Formula	Symmetry	Functional	Result
Nb2HfB4	#71	DFT-r2SCAN	shear modulus 225 GPa; Young's modulus 527 GPa; Poisson ratio 0.17; density 8.99 g/cm³; hydrostatic bulk modulus 267 GPa; universal anisotropy index 0.10
Sr2AuAl	P21/m	DFT-r2SCAN	states at the Fermi level 0.64 per eV per atom
Zn3CuPt4Ba2	#115	DFT-r2SCAN	plasma frequency 3.48 eV; rms Fermi velocity 5.94 ×10⁵ m/s; resistivity times mean free path 28.8 ×10⁻¹⁶ Ω m²; lowest plasma frequency 2.54 eV; highest plasma frequency 3.87 eV; resistivity times mean free path along best axis 25.1 ×10⁻¹⁶ Ω m²
C7H8N2O2	#2	r2SCAN+rVV10	elastic constant (C11) 18.8 GPa; elastic constant (C12) 12.1 GPa; elastic constant (C13) 7.7 GPa; elastic constant (C22) 20.2 GPa; elastic constant (C23) 8.5 GPa; elastic constant (C33) 24.4 GPa